| Crystal | Space group | System | Functional | Remark | Result |
|---|---|---|---|---|---|
| O-site F dopant in a-InGaZnO₄ | - | where the host O had one 2.02 Å bond to Ga and three bonds to In of 2.11, 2.16 and 2.29 Å | HSE06 (relaxed in HSE06) | a learned potential made the glass; not checked against measurements; one site in one model | (+/−) defect level below the bottom of the conduction band -1.40 eV |
| Si | #227 | interstitial Mo at the 30° Shockley partial, Burgers vector 1/6⟨112⟩, line along ⟨110⟩, glide plane (111), core structure: glide set, with its core atoms paired along the line, one defect per 15.4 Å of line | r²SCAN | - | dNN(Mo), bulk, q = 0 2.44 Å; Löwdin atomic charge on Mo in the bulk (q = 0) 0.10 e; relaxation volume in the bulk, charge state 0 3.0 Å³ |
| HBr(ads) → Br(ads) + H(ads) on Mo(110) with 3.6 Br atoms per nm² preadsorbed | - | surface cell area 1.12 nm² | harmonic transition-state theory on rev-vdW-DF2 | this method missed its lab check on clean surfaces' barriers; the saddle is mainly another motion than the bond's breaking | log10 k_fwd (s⁻¹) at 200 °C 12.8; log10 k_fwd (s⁻¹) at 300 °C 12.8; log10 k_fwd (s⁻¹) at 400 °C 12.8; log10(k_rev/s⁻¹) at 300 °C, per site at unit coverages -6.7 |
| freestanding HfO₂ membrane with (100) faces and 6 cation layers, derived from the monoclinic P21/c polymorph | - | each surface carrying 3 added H₂O per 27 Å² | HSE06 on r2SCAN+rVV10 geometries | not checked against measurements; some molecules are loosely bound and turn easily; sensitive to the arrangement of H; the k-mesh can miss a band edge | depth of the valence band maximum below the higher of the two surface vacuum levels 8.55 eV; IP (surface with the lower vacuum level) 7.31 eV; electron affinity (EA) at the higher-vacuum-level face 2.69 eV; electron affinity (EA) on the lower-vacuum-level side 1.45 eV; calculated bandgap (counting any surface states) 5.86 eV |